intermetallic Ti3Ru4Cu in R-3m was studied in DFT (PBEsol), where its bulk elastic modulus equals 233 GPa.
Within AM05, Sc2Te in P4/nmm is found to have a bulk elastic modulus of 59 GPa.